First-principles data

Sr-Ir-Ru compound Sr4IrRu (space group P4/mmm) by PET-OMat-S (machine-learned potential) => highest zone-centre vibration of the computed cell 151.0 cm⁻¹
Mo3S5Te (space group P3m1) by r²SCAN+rVV10 => density 5.580 g/cm³, mean distance to the nearest neighbour 2.454 Å, lattice constant a 3.259 Å, lattice constant c 18.63 Å, mean distance from the Mo site to its first shell of neighbours 2.417 Å